Calculated properties

DFT (r2SCAN) gives InP (indium phosphide) (F-43m, no. 216) (under hydrostatic tension) a stored elastic energy at 12% mean normal strain of 469.4 meV atom⁻¹, a stored elastic energy at 14% mean normal strain of 597.5 meV atom⁻¹, a stored elastic energy at 16% mean normal strain of 730.4 meV atom⁻¹ and a stored elastic energy at 18% mean normal strain of 866.0 meV atom⁻¹. DFT (r2SCAN) gives Si3N4 (P63/m) (β-Si3N4-type structure, in compression along [2-1-10], other stresses relaxed) (remark: the structure may change to another form before the highest stress; past the peak, where the crystal may have given way) an elastic strain energy per atom under a compressive strain of 26% of 559.9 meV atom⁻¹. DFT (r2SCAN) predicts that Al2O3 (aluminum oxide) (R-3c, no. 167) (corundum structure, uniaxial strain perpendicular to (10-10), in-plane lattice parameters fixed) has a deformation energy ΔE at 1.2% strain in tension of 1.9 meV atom⁻¹, a deformation energy ΔE at 3% strain in tension of 11.2 meV atom⁻¹, a deformation energy ΔE at 6% strain in tension of 42.2 meV atom⁻¹, a deformation energy ΔE at 9% strain in tension of 88.5 meV atom⁻¹, a deformation energy ΔE at 12% strain in tension of 145.5 meV atom⁻¹ and a deformation energy ΔE at 13.4% strain in tension of 173.5 meV atom⁻¹. DFT (r2SCAN) predicts that TiN (titanium nitride) (Fm-3m, no. 225) (under [111] uniaxial tensile stress) (remark: past the first instability in r2SCAN) has a deformation energy ΔE at 32.5% strain in tension of 1098.2 meV atom⁻¹, a deformation energy ΔE at 35% strain in tension of 1243.4 meV atom⁻¹, a deformation energy ΔE at 37.5% strain in tension of 1392.4 meV atom⁻¹, a deformation energy ΔE at 40% strain in tension of 1543.9 meV atom⁻¹, a deformation energy ΔE at 42.5% strain in tension of 1696.9 meV atom⁻¹ and a deformation energy ΔE at 45% strain in tension of 1849.6 meV atom⁻¹. DFT (r2SCAN) predicts that MoSi2 (molybdenum silicide) (I4/mmm, no. 139) (C11b crystal, shear plane (001), shear direction [110], cell otherwise free to relax) has an E_strain at shear strain γ = 21% of 349.4 meV atom⁻¹, an E_strain at shear strain γ = 24.5% of 455.1 meV atom⁻¹, an E_strain at shear strain γ = 26.2% of 508.3 meV atom⁻¹ and an E_strain at shear strain γ = 28% of 566.1 meV atom⁻¹. DFT (r2SCAN) gives the Au-Al compound AuAl2 (Fm-3m, no. 225) (CaF2-type, under pure shear stress on (001) along [100]) (remark: the structure may change to another form before the highest stress) an E_strain at shear strain γ = 26.2% of 122.9 meV atom⁻¹ and an E_strain at shear strain γ = 28% of 133.2 meV atom⁻¹. DFT (r2SCAN) predicts that Si (Fd-3m) (in uniaxial strain normal to (100), lateral lattice held) has a deformation energy ΔE at 1.2% strain in tension of 1.5 meV atom⁻¹, a deformation energy ΔE at 3% strain in tension of 9.4 meV atom⁻¹, a deformation energy ΔE at 6% strain in tension of 36.7 meV atom⁻¹, a deformation energy ΔE at 9% strain in tension of 80.7 meV atom⁻¹, a deformation energy ΔE at 12% strain in tension of 139.9 meV atom⁻¹ and a deformation energy ΔE at 15% strain in tension of 213.0 meV atom⁻¹. DFT (r2SCAN) gives an ordered alloy with Be on 1 of 8 Al sites in AlN (P63mc) (wurtzite structure, neutral Al7BeN8 cell of symmetry P3m1, in shear on (10-10) along [-12-10], other stresses relaxed) an E_strain at shear strain γ = 21% of 130.0 meV atom⁻¹, an E_strain at shear strain γ = 23.2% of 154.3 meV atom⁻¹, an E_strain at shear strain γ = 24.5% of 168.6 meV atom⁻¹, an E_strain at shear strain γ = 26.2% of 187.7 meV atom⁻¹ and an E_strain at shear strain γ = 28% of 206.1 meV atom⁻¹. DFT (r2SCAN) gives GaN (gallium nitride) (P63mc, no. 186) (wurtzite, (11-22)[11-2-3] shear, all other stress components relaxed) an E_strain at shear strain γ = 1.4% of 0.9 meV atom⁻¹, an E_strain at shear strain γ = 3.5% of 5.5 meV atom⁻¹, an E_strain at shear strain γ = 7% of 22.3 meV atom⁻¹, an E_strain at shear strain γ = 10.5% of 50.1 meV atom⁻¹, an E_strain at shear strain γ = 14% of 87.8 meV atom⁻¹ and an E_strain at shear strain γ = 17.5% of 134.1 meV atom⁻¹. DFT (r2SCAN) gives Ga2O3 (gallium oxide) (C2/m, no. 12) (β-gallia-type structure, axes b < c < a, β = 104°, in hydrostatic tension) (remark: past the first instability in r2SCAN) a stored elastic energy at 4% mean normal strain of 74.9 meV atom⁻¹, a stored elastic energy at 4.5% mean normal strain of 93.1 meV atom⁻¹ and a stored elastic energy at 4.8% mean normal strain of 102.6 meV atom⁻¹. DFT (r2SCAN) predicts that HfO2 (P21/c) (baddeleyite structure, axes a < b < c, β = 100°, in uniaxial strain normal to (001), lateral lattice held) has a deformation energy ΔE at 1.2% strain in tension of 1.4 meV atom⁻¹, a deformation energy ΔE at 3% strain in tension of 9.5 meV atom⁻¹, a deformation energy ΔE at 4.5% strain in tension of 21.5 meV atom⁻¹, a deformation energy ΔE at 6% strain in tension of 37.5 meV atom⁻¹, a deformation energy ΔE at 6.8% strain in tension of 46.6 meV atom⁻¹ and a deformation energy ΔE at 7.5% strain in tension of 55.9 meV atom⁻¹. DFT (r2SCAN) gives the Ni-Al compound NiAl (Pm-3m, no. 221) (compressive loading in the [110] direction, uniaxial stress state) an elastic strain energy per atom under a compressive strain of 12% of 99.4 meV atom⁻¹ and an elastic strain energy per atom under a compressive strain of 14% of 127.0 meV atom⁻¹. DFT (r2SCAN) gives SiO2 (P3121, no. 152) (α-quartz type, equibiaxial tensile strain in the (0001) plane, relaxed along the plane normal) a strain energy at 14% biaxial strain of 155.6 meV atom⁻¹, a strain energy at 16% biaxial strain of 210.1 meV atom⁻¹, a strain energy at 18% biaxial strain of 272.1 meV atom⁻¹, a strain energy at 20% biaxial strain of 341.2 meV atom⁻¹, a strain energy at 22% biaxial strain of 416.9 meV atom⁻¹ and a strain energy at 24% biaxial strain of 499.3 meV atom⁻¹. DFT (r2SCAN) gives TaN (tantalum nitride) (P-6m2, no. 187) (WC structure, strained along the (11-20) normal, in-plane lattice vectors fixed) a deformation energy ΔE at 1.2% strain in tension of 3.2 meV atom⁻¹, a deformation energy ΔE at 3% strain in tension of 19.1 meV atom⁻¹, a deformation energy ΔE at 6% strain in tension of 72.1 meV atom⁻¹, a deformation energy ΔE at 9% strain in tension of 152.6 meV atom⁻¹, a deformation energy ΔE at 12% strain in tension of 254.5 meV atom⁻¹ and a deformation energy ΔE at 15% strain in tension of 372.8 meV atom⁻¹. DFT (r2SCAN) gives Cu (Fm-3m, no. 225) (uniaxial deformation normal to the (111) planes, Poisson effect suppressed) a deformation energy ΔE at 1.2% strain in tension of 1.5 meV atom⁻¹, a deformation energy ΔE at 3% strain in tension of 8.5 meV atom⁻¹, a deformation energy ΔE at 6% strain in tension of 31.2 meV atom⁻¹, a deformation energy ΔE at 9% strain in tension of 64.5 meV atom⁻¹, a deformation energy ΔE at 12% strain in tension of 105.7 meV atom⁻¹ and a deformation energy ΔE at 15% strain in tension of 152.6 meV atom⁻¹. DFT (r2SCAN) gives an ordered alloy with Sn on 1 of 8 Ge sites in Ge (Fd-3m) (neutral Ge7Sn cell of symmetry P-43m, in tension along [111], other stresses relaxed) a deformation energy ΔE at 1% strain in tension of 1.0 meV atom⁻¹, a deformation energy ΔE at 2.5% strain in tension of 6.2 meV atom⁻¹, a deformation energy ΔE at 5% strain in tension of 23.7 meV atom⁻¹, a deformation energy ΔE at 7.5% strain in tension of 50.8 meV atom⁻¹, a deformation energy ΔE at 10% strain in tension of 86.2 meV atom⁻¹ and a deformation energy ΔE at 12.5% strain in tension of 127.9 meV atom⁻¹.